Compound	Symmetry	Case	expt.	Method	Remark	Result
Ti<sub>3</sub>CoS<sub>6</sub>(11-20) surface	No. 148	5.7 Å film	bulk Co0.3333TiS2 (alloy): band gap 0 eV (a metal, no gap)	HSE06	-	computed band gap 0.00 eV
SnGeSTe	No. 6	2D form, 1 layer	-	r2SCAN+rVV10	-	mean distance to the nearest neighbour 2.628 Å; height between the outermost atoms 8.562 Å; lattice constant a 4.011 Å; lattice constant b 4.757 Å
CoPt<sub>2</sub>Ni(100) surface	No. 139	3.8 Å film	-	r2SCAN+rVV10	-	work function 5.26 eV
Ni<sub>8</sub>Cu<sub>2</sub>Au	No. 12	-	-	r2SCAN	doubtful: it includes the strain energy of another functional's geometry	energy of formation 0.06 eV per atom
SrCuBi(11-20) surface	No. 160	9.1 Å film	-	r2SCAN	-	surface energy 0.68 J/m²
ordered SnS<sub>1.5</sub>Se<sub>0.5</sub>	No. 12	-	-	HSE06+D3	-	volume 24.3 Å³ per atom
Tl2Te3	C2/m	Se substituting for Te (4-fold site), 1 in 18	-	HSE06	-	computed gap between filled and empty levels 0.000 eV
Hg3Zn2Te5	C2	(100) surface, 15.0 Å film	-	PBEsol	-	ionization potential 5.26 eV
Te<sub>2</sub>Se	-	neutral Te-site vacancy (V<sub>Te</sub>) (6-fold site) in a sheet, 48-atom cell	-	r2SCAN	doubtful	ionization potential 5.75 eV
IrCo	P-6m2	(11-20) surface, 4.0 Å film	-	HISS	-	net moment 1.37 μB per atom
Hf2Nb2CN3	P2/m	(110) surface, 10.7 Å film	-	PBEsol	-	density of states within about 0.2 eV of the Fermi level 0.362 states/eV per atom
Ba2SrBr6	P31m	neutral Ba interstitial, 27-atom cell	-	PBEsol0	-	computed widest gap near the Fermi level 4.278 eV
MnCo2Ni4	Cm	-	-	PBEsol	-	net moment 0.74 μB per atom
Sc2NbB6	P6/mmm	neutral Sc vacancy, 27-atom cell, from the pure elements	-	TPSS	doubtful: it includes the strain energy of another functional's geometry	defect formation energy 5.43 eV
orthorhombic RuB<sub>2</sub>	-	W atom occupying a Ru lattice site (W<sub>Ru</sub>), 1 in 8	-	HSE06	-	substitution energy 0.09 eV
Sn2BiSbSe5	Cm	(010) surface, 5.8 Å film	-	HSE06	-	ionization potential 4.99 eV